Crystal  Symmetry  System  Method  Remark  Result
GaAs (110) surface, bare before adsorption, with 5.9 × 10¹⁴ F atoms/cm² adsorbed  -  removal of one surface atom as GaF3(g), 1.35 nm² cell  rev-vdW-DF2//r2SCAN+rVV10  not checked against measurements; a rebuilt layer, which a real surface needn't reach; an upper bound  minimum removal energy over the sites sampled, any ligands coming from the surface 4.05 eV
α-cristobalite SiO2(101) with 4.9 single silanols per nm²  -  O atom (in C4H13N2OV; bonded to H and V; accepting 2 H bonds from O) of the adsorbed product of the step O-V(NMe2)3* + H2O → O-V(NMe2)2(OH)* + HNMe2 (earlier: V(NMe2)4 binds at O-H and loses NMe2 as HNMe2), coverage 0.61 per nm²  HSE06 ΔSCF on r2SCAN+rVV10 geometries  its lab check passed, but had no case like this; the product may have lower forms  binding energy E_b of the oxygen 1s level with respect to the vacuum level of the surface without adsorbates (calibrated to one measured line) 537.82 eV; XPS chemical shift of O 1s from the substrate component -0.13 eV
hydroxylated m-ZrO2(-111) with 4.5 bridging OH/nm²  -  band of the Zr-O stretch of O bonded to Mo and three Zr (mixed with the Mo-O stretch of O bonded to Mo and three Zr; Zr-O stretch of O bonded to Mo and Zr; one mode per cell) at the reacting site after the step O-H* + MoO2Cl2 → O-MoO2Cl* + HCl, 1.3 nm² cell  DFT-PBEsol  such values missed their lab check in r2SCAN+rVV10; the product may have lower forms; less sure, as it couples to atoms that were held  harm. freq. 513 cm^-1
a shorted capacitor of wurtzite Al0.67Sc0.33N (0001) between Mo(110) electrodes  -  8 cation planes thick, ordered alloy with zigzag chains of the rarer cation, bcc Mo strained to fit the film, single domain, with 1/3 O added for each outermost cation at its top interface, polarized toward the top interface, planes counted from the interface that the polarization points away from  r2SCAN+rVV10  not checked against measurements; an interface reacted  layer-resolved out-of-plane cation–anion polar shift (cation layer 1) 0.54 Å; layer-resolved out-of-plane cation–anion polar shift (cation layer 2) 0.51 Å; layer-resolved out-of-plane cation–anion polar shift (cation layer 3) 0.51 Å; layer-resolved out-of-plane cation–anion polar shift (cation layer 4) 0.52 Å; layer-resolved out-of-plane cation–anion polar shift (cation layer 5) 0.52 Å; layer-resolved out-of-plane cation–anion polar shift (cation layer 6) 0.51 Å
pristine monoclinic HfO2(-111)  -  etch step *OH + *OH → *O + H2O(g) (H2O forming from OH and a neighbouring OH; once the site has reacted with 2 HF), 1.31 nm² cell  r2SCAN+rVV10  not checked against measurements; a better way to the gas may need less; other bonds change too; the reference surface relaxed to a lower form  desorption energy of the product molecule 1.94 eV
2×1-reconstructed (100) face of silicon with one hydrogen atom chemisorbed on every dimer atom  -  band of the antisymmetric C-H stretch of CH3 bonded to C (the lower in wavenumber of 2 such; 4 modes per cell) at the reacting site after the step Si-H* + Ir(acac)3 → Si-Ir(acac)2* + Hacac, 1.2 nm² cell  rev-vdW-DF2  the product may have lower forms  mean bond distance of the stretching bonds 1.102 Å
ferroelectric o-phase (Pca21) Hf0.5Zr0.5O2 (001) layer between two grounded Ta-terminated TaN (111) contacts  -  8 cation planes thick, ordered alloy, rock-salt TaN strained to fit the film, abrupt single-domain model, polarization counted from cubic fluorite, with 1/2 N added for each outermost cation at its top interface  RPBE on r2SCAN+rVV10 geometries  not checked against measurements; an electrode reconstructed; such voltages were far off in lab checks, mostly with the wrong sign  built-in potential difference at zero D field (electron SBH, top minus bottom) -0.41 V
WC  P-6m2  Sb migration by the vacancy mechanism, on W's site, paired with a vacancy of W  RPBE on r2SCAN geometries  not checked against measurements; activation energies built on it missed their lab check  in-plane migration barrier, (001) plane 4.02 eV; upper bound on the migration barrier for three-dimensional diffusion 4.05 eV; highest saddle-point energy for solute jumps, relative to the most stable solute–vacancy pair 1.02 eV
Ce-alloyed polar Pca2₁ HfO2 with Ce on 12.5% of cation sites  -  clamped to the polar phase's (111) plane at +2% biaxial strain, in its own lowest orientation, one quasi-random Hf28Ce4O64 cell  DFT (LDA)  not checked against measurements  relative energy (polar Pca2_1 film = 0) 0.0 meV per formula unit
decomposition of adsorbed Si2H6 to adsorbed SiH3SiH2 and adsorbed H on silicon-terminated Mo3Si(110) with 8.9 preadsorbed silicon atoms per square nanometer  -  1.35 nm² cell  optB88-vdW//rev-vdW-DF2  the same calculation in rev-vdW-DF2 missed its lab check on clean surfaces' barriers; it binds differently on the clean surface  difference in gas-referenced transition-state energy between the covered and clean surfaces (covered − clean) 1.32 eV
amorphous In-Ga oxide (In:Ga = 1:2)  -  In atom (bonded to 5 O; 3.87 Å from the defect) at an O vacancy holding one H (charge -1; as H on metal; the missing O was bonded to 3 Ga; nearest metals Ga at 1.6 Å, In at 2.2 Å, Ga at 2.3 Å, Ga at 2.9 Å and Ga at 3.4 Å)  HSE06 on r2SCAN geometries  such values missed their lab check, which had only other elements; a learned potential made the glass; metals trap two of the electrons, and in HSE06 such forms are almost never as stable as charge +1; the sign means little, as η is near 1  quadrupole coupling constant C_Q of ¹¹⁵In 327 MHz
Ti2N  P42/mnm, no. 136  B trapped at a vacancy of N, B next to 6 Ti  DFT (r2SCAN)  -  minimum B-Ti distance 2.13 Å; B offset from the closest perfect-lattice N position (a vacancy) 0.00 Å
polar orthorhombic (Pca21) ZrO2 with La on 6.25% of the cation sites and Ta on 6.25% of the cation sites  -  clamped to the polar phase's (001) plane at 0% biaxial strain, in its own lowest orientation, one quasi-random Zr28La2Ta2O64 cell  r2SCAN+rVV10  not checked against measurements  short lattice constant of the pseudocubic cell 5.097 Å; intermediate pseudocubic lattice parameter 5.116 Å; long-axis lattice parameter of the pseudocubic cell 5.290 Å
a-In-Zn-O (cation ratio In:Zn = 1:2)  -  Zn atom (bonded to 4 O; 3.08 Å from the defect) at an O vacancy (charge +2; the missing O was bonded to 4 Zn; nearest metals Zn at 2.0 Å, Zn at 2.4 Å, Zn at 2.8 Å, Zn at 2.8 Å and Zn at 3.1 Å)  DFT (r2SCAN)  such values missed their lab check; a learned potential made the glass; includes a lasting rearrangement of the glass  ⁶⁷Zn quadrupole coupling C_Q (eQV_zz/h) 15.2 MHz; asymmetry parameter η of the electric field gradient tensor 0.36
uncharged 180° domain wall in an SnS-type monolayer of Sn2STe (Sn and S above, Sn and Te below)  -  started on a row with a lower metal, two walls per 6 cells  r2SCAN+rVV10  not checked against measurements; the wall may be at a saddle, and functionals differ widely  domain wall energy (negative if stripe domains are favored) 51.08 meV/Å; maximum polar displacement within a domain as a fraction of the single-domain value 0.94
Ru  P63/mmc, no. 194  cleavage through a sheet of Mo on Ru sites in the (0001) plane, 3.95 Mo per nm² or 1 per 4 primitive cells of the plane, neutral cell, cut between atomic planes 2.13 Å apart  DFT (r2SCAN)  -  traction at a rigid opening displacement of 0.25 Å 32.3 GPa; traction at a rigid opening displacement of 0.45 Å 39.0 GPa; traction at a rigid opening displacement of 0.54 Å 39.6 GPa; traction at a rigid opening displacement of 0.65 Å 38.9 GPa; traction at a rigid opening displacement of 0.9 Å 34.5 GPa; traction at a rigid opening displacement of 1.4 Å 22.1 GPa
the reaction Mo(CO)6* → Mo(CO)5* + CO* on Si-terminated Mo5Si3(110)  -  -  harmonic transition-state theory on rev-vdW-DF2  this method missed its lab check on barriers; a ligand is bound by another atom than usual  log₁₀(k_−1/s⁻¹), reverse step, per site with θ = 1 for each reacting adsorbate, T = 300 °C -11.8
H atom adsorbed on Ir(211) at an O precoverage of 9.1 nm⁻²  -  1.09 nm² cell  RPBE//rev-vdW-DF2  the same calculation in rev-vdW-DF2 missed its lab check on clean surfaces; the layer rearranges into a lower form than its reference; the search may have missed a lower arrangement of the layer  H2(g)-referenced formation energy -0.23 eV; change in E_ads with respect to the pristine surface (positive = less strongly bound) 0.41 eV
H_i close to the Si(001)–SiO2 boundary  -  0.4 Å into the amorphous SiO2 from interface 1, bonded to 1 O at charge +1, bonded to 1 Si at charge -1  hybrid DFT (HSE06)  one site in one model; a metastable level; its rebonding leaves an atom further out short of a bond; this method missed its lab check  (0/-1) charge transition level above the VBM of amorphous SiO2 4.33 eV; E_C − E_t (0/-1, a-SiO2) 3.15 eV
initially bare cubic TaN(100), then modified (added Cl: 10.4 per nm²)  -  recoil ejection of Cl from the surface, kick along the outward normal to the Cl atom, which has 1 Cl-Ta bond to the surface and is outermost, 0.77 nm² cell at 0 K, one trajectory after a recoil of 5.141 eV  r2SCAN molecular dynamics  -  Cl kinetic energy perpendicular to the surface at 9.92 fs 4.61 eV; Cl kinetic energy perpendicular to the surface at 21.26 fs 3.47 eV; Cl kinetic energy perpendicular to the surface at 34.33 fs 2.40 eV; Cl kinetic energy perpendicular to the surface at 49.64 fs 1.59 eV; Cl kinetic energy perpendicular to the surface at 66.46 fs 1.11 eV; Cl kinetic energy perpendicular to the surface at 88.92 fs 0.80 eV
non-crystalline In–Ga–Zn oxide with [In]:[Ga]:[Zn] = 2:3:1  -  O atom (bonded to 1 Ga and 2 Zn; to 1 In, 1 Ga and 2 Zn without the defect; 3.01 Å from the defect) at interstitial H (charge +1; as a hydroxyl; nearest metals Ga at 2.3 Å, Ga at 2.5 Å, Ga at 2.5 Å, Ga at 2.9 Å and Zn at 3.0 Å)  HSE06 on r2SCAN geometries  such values missed their lab check; a learned potential made the glass; includes a lasting rearrangement of the glass; the sign means little, as η is near 1  nuclear quadrupole coupling constant C_Q of ¹⁷O -3.27 MHz
zinc-blende SiC  -  Mn-on-Si substitution (MnSi), net spin 2 μB at charge +1 and 3 μB at charge 0  HISS  this method missed its lab check  (1+/0) defect level above the top of the valence band 1.23 eV; (1+/0) defect level below the bottom of the conduction band 1.52 eV
bare InAs(111)B-(2×2)  -  reaction AsH3(g) → AsH2* + H* (dissociative adsorption) at two atoms of one trimer (bare As and bare As), 1.92 nm² cell  HSE06-D3(BJ)//r2SCAN+rVV10  r2SCAN+rVV10 missed its lab check on barriers  forward reaction barrier from the adsorbed state 2.01 eV; transition-state energy relative to the separated reactants 1.57 eV; energetic span of the reaction path (largest rise from any state to a later one) 2.01 eV
an α-In2Se3-type monolayer of GaInS2Se (S-Ga-Se-In-S from the bottom)  -  relaxed from a polar start, fourfold metal below and sixfold above  PBEsol with spin-orbit coupling  not checked against measurements  VBM at Γ relative to the vacuum level above -6.285 eV; conduction band edge at Γ with respect to the vacuum level above the slab -5.981 eV